{"formula": "amorphous HfO2 surface with an OH density of 6.7 nm⁻²", "case": "reaction C3H7O* + H2O → iPrOH + OH* at a full inhibitor layer of isopropanol (bound by iPrOH + OH* → C3H7O* + H2O; 5.0 per nm²), 1.19 nm² cell", "xc": "r2SCAN+rVV10", "remark": "this method missed its lab check on layers' densities and losses; an unconfirmed saddle; one patch of a glass that a learned potential made; the top comes before the co-reactant splits", "transition-state energy relative to the adsorbed state [eV]": 0.78, "transition-state level, with the zero of energy at the separated reactants [eV]": -0.04}
{"formula": "amorphous SiO2 surface with an OH density of 4.1 nm⁻²", "case": "reaction O-[C10H23Si]* + HfCl4 → O-HfCl3* + [C10H23Si]Cl at a full inhibitor layer of (dimethylamino)dimethyl(octyl)silane (bound by SiMe2(nOct)(NMe2) + H* → SiC10H23* + C2H7N; 2.8 per nm²), 1.45 nm² cell", "xc": "optB88-vdW//r2SCAN+rVV10", "remark": "not checked against measurements; an unconfirmed saddle; one patch of a glass that a learned potential made; the slab has a lower form", "transition-state level, with the zero of energy at the separated reactants [eV]": 1.55, "transition-state energy relative to the adsorbed state [eV]": 2.37}